{"compound": "bond-breaking step HCOOH* → COOH* + H* on bromine-precovered molybdenum (110), 5.3 Br nm⁻²", "system": "surface cell area 1.12 nm²", "method": "r2SCAN+rVV10//rev-vdW-DF2", "remark": "the same calculation in rev-vdW-DF2 missed its lab check on clean surfaces' barriers; the barrier may be too high, as the path starts above the reactants' lowest state; the layer rearranges into a higher form than its reference, and a lower one may exist", "change in apparent activation energy relative to the clean surface, both measured from the gas phase [eV]": 0.69}
{"compound": "Cl-passivated Si(001)-2×1", "system": "reaction BH3(g) + Cl* → BH2* + HCl(g) (exchange with a surface group; the two bonds swap partners) at a surface Si atom, 2.36 nm² supercell", "method": "HSE06-D3(BJ)//r2SCAN+rVV10", "remark": "not checked against measurements", "activation energy from the adsorbed state [eV]": 1.75, "barrier height measured from the separated reactants [eV]": 1.52, "reverse barrier height measured from the adsorbed product state [eV]": 1.32, "overall ΔE‡ including the desorption step (greatest rise from any state to any that follows it) [eV]": 1.75}
{"compound": "gaseous WOF3(NHMe2)", "system": "name: (dimethylamine)trifluorooxotungsten", "method": "ωB97M-V//ωB97X-D3(BJ)", "remark": "not checked against measurements", "adiabatic IP [eV]": 7.29}
{"compound": "gaseous TaBr4", "system": "10 Pa in N2 carrier gas at 100 Pa", "method": "unimolecular rate theory on ωB97M-V//PBE0-D3(BJ)", "remark": "this method missed its lab check on main-group rates; a ground state's spin is unsure", "common logarithm of the upper bound to the total one-step unimolecular thermal decomposition rate in s⁻¹ at 100 °C": -32.4, "common logarithm of the upper bound to the total one-step unimolecular thermal decomposition rate in s⁻¹ at 200 °C": -22.2, "common logarithm of the upper bound to the total one-step unimolecular thermal decomposition rate in s⁻¹ at 300 °C": -15.8, "common logarithm of the upper bound to the total one-step unimolecular thermal decomposition rate in s⁻¹ at 400 °C": -11.4}
{"compound": "the gas-phase ligand exchange Si(CH3)4 + Zn(C2H5)2 → Si(CH2CH3)(CH3)3 + Zn(C2H5)(CH3)", "method": "transition-state theory with Eckart tunneling on ωB97M-V//ωB97X-D3(BJ)", "remark": "not checked against measurements", "log10 of the per-collision reaction probability at 100 °C in the high-pressure limit": -35.5, "log10 of the per-collision reaction probability at 200 °C in the high-pressure limit": -29.3, "log10 of the per-collision reaction probability at 300 °C in the high-pressure limit": -25.3, "log10 of the per-collision reaction probability at 400 °C in the high-pressure limit": -22.4}
{"compound": "an isolated pair of neutral Ag and Re atoms", "system": "lowest electronic state found, head-on collision, by centre-of-mass energy", "method": "scalar-relativistic LDA", "remark": "not checked against measurements", "r_min at 300 eV [angstrom]": 0.963, "r_min at 1000 eV [angstrom]": 0.732, "r_min at 3000 eV [angstrom]": 0.539}
{"compound": "isolated neutral Re–Pb diatomic system", "system": "lowest-energy state found, with respect to the isolated atoms", "method": "scalar-relativistic MP2", "remark": "not checked against measurements; lacks spin-orbit coupling, which matters here; less sure, as one determinant describes the pair poorly", "E_int at R = 1.5 Å [eV]": 43.69}
{"compound": "fragmentation of gaseous AuCl⁺ to Au⁺ and neutral Cl", "method": "ωB97M-V//ωB97X-D3(BJ)", "remark": "not checked against measurements; includes a large, rough spin-orbit shift", "fragmentation energy at 0 K [eV]": 1.59}
{"compound": "CH2NH on Al-terminated RuAl(100)", "method": "r2SCAN+rVV10//rev-vdW-DF2", "remark": "the same calculation in rev-vdW-DF2 missed its lab check", "adsorption energy, with more negative values meaning stronger binding [eV]": -1.69, "ΔEf (vs. CH4(g), NH3(g), H2(g)) [eV]": 0.99}
{"compound": "(10-10) face of GaN with no preadsorbed species", "system": "etch step PF3(g) → F (on 1 Ga) + PF2 (on 1 Ga and 1 N) (PF3 breaking its P-F bond), 0.99 nm² surface cell", "method": "r2SCAN+rVV10", "remark": "the saddle covers only a later part of the step; charges from the smooth valence density", "Σq_Bader (gas-derived atoms, TS) [e]": 0.48}
{"compound": "methyl-functionalized amorphous SiO2 (model of SiOCH) with 2.8 Si-CH3/nm² and 1.4 OH/nm²", "system": "reaction O-H* + Ru(tmm)(CO)3 → O-Ru(CO)3(tmm·H)* (Ru(tmm)(CO)3 = tricarbonyl(trimethylenemethane)ruthenium) at a full inhibitor layer of butyltrihydroxysilane (bound by Si(nBu)(OH)3 → SiC4H11O3* + H*; 2.8 per nm²), 1.45 nm² supercell", "method": "HSE06-D3(BJ)//r2SCAN+rVV10", "remark": "not checked against measurements; from a constrained structure, not a true saddle; one patch of a glass that a learned potential made; the slab may have a lower form; the true top may be higher", "energy of the transition state with respect to the separated reactants [eV]": 1.77, "activation barrier from the adsorbed state [eV]": 2.36, "change in transition-state energy due to the inhibitor (inhibited − uninhibited, most favorable site on each) [eV]": 1.33}
{"compound": "cadmoselite (cadmium selenide)", "system": "Li_Cd center, optimal growth conditions for doping, Li at -2.13 eV and Cd at -1.45 eV on a chemical-potential scale where the pure elements are 0", "method": "r2SCAN+rVV10 with HSE06 band edges + a hydrogenic model with r2SCAN's band mass", "remark": "not checked against measurements", "formation energy E_f of the defect with charge 0 for a Fermi level at the top of the valence band [eV]": 1.14}
{"compound": "chlorine-modified Y2O3(111) (bixbyite, bare starting surface, 3.1 substitutions/nm², each replacing one O with 2 Cl)", "system": "removal of one surface atom as YCl3(g), 1.94 nm² surface cell", "method": "RPBE//r2SCAN+rVV10", "remark": "not checked against measurements; a rebuilt layer, which a real surface needn't reach; an upper bound", "E_rem, lowest value among the sites found, any ligands sourced from the surface [eV]": 4.43}
{"compound": "MoF2 adsorbed on Si-terminated hexagonal MoSi2(10-11)", "method": "rev-vdW-DF2", "shortest adsorbate-to-substrate Mo–Si bond distance [angstrom]": 2.49, "shortest adsorbate-surface Mo-Mo bond length [angstrom]": 2.56, "shortest adsorbate-to-substrate F–Si bond distance [angstrom]": 1.71, "maximum Mo-F bond length within the adsorbate [angstrom]": 2.37}
{"compound": "gas-phase reaction Rh(allyl)(C2H4)2 → Rh(C2H4)2 + allyl", "method": "a collision-limit estimate on r2SCAN-D4//PBE0-D3(BJ)", "remark": "not checked against measurements", "log10 of an upper bound on the high-pressure rate constant in s⁻¹ at 200 °C": -8.5, "log10 of an upper bound on the high-pressure rate constant in s⁻¹ at 300 °C": -3.6, "log10 of an upper bound on the high-pressure rate constant in s⁻¹ at 400 °C": -0.2}
{"compound": "amorphous Ga-Zn oxide (Ga:Zn = 1:5)", "system": "O vacancy (charge +1; the missing O was bonded to 1 Ga and 3 Zn; nearest metals Zn at 1.4 Å, Zn at 2.1 Å, Zn at 2.2 Å, Ga at 2.3 Å and Zn at 3.4 Å)", "method": "HSE06", "remark": "not checked against measurements; a learned potential made the glass", "energy relative to the average of the two neighboring charge states (positive if this form is never stable) [eV]": 0.52}
{"compound": "clean (110) facet of W", "system": "(cyclopentadienyl)tris(dimethylamido)hafnium adsorbed on a full inhibitor layer of butyl(dimethylamino)dimethylsilane (bound by SiMe2(nBu)(NMe2) → SiC8H20N* + ½ H2; 2.0 per nm²), less one molecule per cell,, 1.48 nm² supercell", "method": "transition-state theory on optB88-vdW//r2SCAN+rVV10", "remark": "not checked against measurements; it binds more strongly between the inhibitors; rates may be too high at low temperature; with estimated vibrations", "Arrhenius activation energy Ea,des for desorption of the intact molecule, T = 250 °C [eV]": 1.06, "log10 of the rate coefficient for molecular desorption in s⁻¹ at 150 °C": 6.4, "log10 of the rate coefficient for molecular desorption in s⁻¹ at 250 °C": 8.9, "log10 of the rate coefficient for molecular desorption in s⁻¹ at 350 °C": 10.5}
{"compound": "one In atom on free-standing monolayer h-BN with a six-atom hole (one ring)", "system": "where it lands, in a periodic sheet of 66 atoms", "method": "r2SCAN+rVV10", "E_HOMO vs. vacuum level on the side with the atom [eV]": -4.96, "LUMO energy referenced to vacuum at the atom-bearing face [eV]": -4.12}
{"compound": "initially bare monoclinic HfO2(-111), then modified (O replaced by 2 F: 5.3 per nm²)", "system": "recoil ejection of HfF from the surface, kick along the outward normal to the group HfF as a whole, which has 3 Hf-O and 4 Hf-F bonds to the surface and whose Hf lies 1.86 Å below the highest atom, 1.31 nm² cell at 0 K", "method": "r²SCAN", "remark": "not checked against measurements", "ΔE for removal of neutral HfF to infinity (all atoms frozen) [eV]": 20.70}
{"compound": "reaction cyclo[CCHCHCHCHCH]* → CHCHCHCHCHC* on Ru/Si-terminated CsCl-type RuSi(110)", "method": "rev-vdW-DF2", "length of the breaking C-C bond at the TS [angstrom]": 2.20, "rigid-slab imaginary frequency at the first-order saddle point, given as a positive number [cm-1]": 260, "Bader charge on the adsorbate in the transition state (net) [e]": -1.16, "ZPE correction to the forward barrier [eV]": -0.08}
{"compound": "gas-phase dissociative ionization e⁻ + SeHEt → SeH⁺ + C2H5 + 2 e⁻", "method": "r2SCAN-D4//ωB97X-D3(BJ)", "remark": "not checked against measurements", "0 K thermochemical limit for the reaction [eV]": 12.25}
{"compound": "SiO2 on Si3N4", "system": "mean line of the regular Si atoms inside the amorphous Si3N4 in a stack", "method": "PBEsol ΔSCF on HSE06 geometries", "remark": "one small model of the interface", "Si 2p core-level binding energy referenced to the a-Si3N4 VBM (calibrated against one experimental line) [eV]": 101.09}
{"compound": "InGaZnO4", "space_group": "P2/m", "system": "N on O's site next to Zn on Ga's site, Ga and Zn ordered in rows, charge +3, C1 symmetry, local vibrational mode: the 2nd highest of 3, an asymmetric O-N-O stretch", "method": "r²SCAN", "mode kinetic energy fraction on the defect N": 0.61, "KE(O)/KE(mode) for O at 1.36 Å from defect N (higher ratio of 2 such atoms)": 0.23, "kinetic energy distribution (KED) fraction for the more weakly contributing of 2 O atoms located 1.36 Å from the defect N": 0.14}
{"compound": "unsupported (100) nanosheet comprising 8 cationic layers of t-ZrO2 (P42/nmc)", "system": "indexed in a 3.6 × 3.6 × 5.2 Å basis, double-sided NH3 adsorption, 1 per side per 37 Å² cell", "method": "LDA on r2SCAN+rVV10 geometries", "remark": "not checked against measurements; it may have no barrier to the lower form; only metastable", "surface energy (mean of both faces, relative to the crystal and free NH3 at 0 K) [J/m²]": 1.08, "energy measured from the monoclinic (P21/c) bulk and a reservoir of free NH3 at 0 K [meV per cation]": 368.7}
{"compound": "ferroelectric LiNbO3", "space_group": "R3c", "system": "Sb on Li's site", "method": "r²SCAN", "Bader charge of the Sb atom in charge state +4 [e]": 3.09, "Bader charge of the Sb atom in charge state +2 [e]": 2.09}
{"compound": "freestanding (011)-oriented Hf0.5Zr0.5O2 thin film 6 cation layers thick, cut from the ferroelectric orthorhombic Pca2_1 phase", "system": "clean slab, c as the polar axis, Hf layers alternating with Zr layers", "method": "r2SCAN+rVV10", "remark": "not checked against measurements; it may have no barrier to the lower form; only metastable", "average bond length in cation layer 1 from the positive polar surface [angstrom]": 2.089, "average bond length in cation layer 2 from the positive polar surface [angstrom]": 2.130, "average bond length in cation layer 3 from the positive polar surface [angstrom]": 2.138, "average bond length in cation layer 4 from the positive polar surface [angstrom]": 2.130, "average bond length in cation layer 5 from the positive polar surface [angstrom]": 2.132, "average bond length in cation layer 6 from the positive polar surface [angstrom]": 2.082}
{"compound": "alpha-phase Al2O3 with a clean exposed (0001) plane", "system": "ordered monolayer of the carboxylic acid C12H24O2 (R-COOH → RCOO* + H*, R = undecyl, H* on a surface anion), areal density 3.41 nm⁻², 2-molecule supercell", "method": "optB88-vdW on rev-vdW-DF2 geometries", "remark": "not checked against measurements", "grafting energy per molecule from the vapour onto the ungrafted surface (favourable when negative) [eV]": -3.62}
{"compound": "single W adatom on Ru(0001) covered by one pseudomorphic Mo layer", "method": "r2SCAN+rVV10", "remark": "the added element's arrangement is assumed", "shortest distance to an Mo atom at the transition state of the lowest-barrier hop [angstrom]": 2.39, "Δz from the clean surface's topmost atom, at the saddle point of the hop with the lowest activation energy [angstrom]": 1.79, "q_Bader at the saddle point of the easiest hop [e]": -0.14, "size of the adatom's Hirshfeld spin moment at the activated state of the easiest hop [μB]": 0.00}
{"compound": "trigonal Cu2Al3", "space_group": "P-3m1", "system": "paired Cu and Al vacancies", "method": "PBEsol", "remark": "the same calculation in r2SCAN missed its lab check on diffusion in compounds; its lowest form is 2 × Cu vacancy plus Cu on Al's site", "defect formation energy (effective), E_f^eff, for the on-stoichiometry crystal at 300 °C [eV]": 0.37}
{"compound": "the reaction Co(iPr-amd)* → Co(CH3CH(CH3)NC(CH3)NC(CH3)CH3)* + H* on Co/Si-terminated CoSi(100)", "system": "iPr-amd: N,N'-diisopropylacetamidinate", "method": "rev-vdW-DF2", "remark": "this method missed its lab check; the barrier may be too low, as DFT didn't follow the whole path", "forward activation barrier from the adsorbed reactant [eV]": 1.20}
{"compound": "bare C54-TiSi2(001)", "system": "reaction [C2H3O2]* + Ru(tmm)(CO)3 → [C2H3O2]Ru(tmm)(CO)2* + CO (Ru(tmm)(CO)3 = tricarbonyl(trimethylenemethane)ruthenium) at a full inhibitor layer of acetic acid (bound by AcOH → C2H3O2* + H*; 3.2 per nm²), less one molecule per cell,, 1.57 nm² cell, gas at 10 Pa", "method": "transition-state theory on r2SCAN+rVV10", "remark": "not checked against measurements; an unconfirmed saddle; the slab has a lower form; with estimated vibrations", "Arrhenius parameter Ea for the rate constant from the adsorbed state at 250 °C [eV]": 1.16, "log10 of the pre-exponential factor for the reaction from the adsorbed state in s⁻¹ at 250 °C": 13.1, "log k (base 10, k in s⁻¹) for the surface reaction from the adsorbed state at 250 °C": 1.9, "log kb (base 10, backward reaction, s⁻¹) at 250 °C": 12.4, "log10 of the reaction probability per impingement at T = 250 °C": -11.6}
{"compound": "one H2 molecule on free-standing graphene with a divacancy", "method": "transition-state theory on rev-vdW-DF2 on r2SCAN+rVV10 geometries", "remark": "not checked against measurements; the molecule can also react with the sheet; rough, by a factor of ten or more; no tunnelling", "common logarithm of the passage rate in s⁻¹ through one opening from gas at 1 bar and 25 °C": -71.1, "common logarithm of the passage rate in s⁻¹ through one opening from gas at 1 bar and 400 °C": -28.0}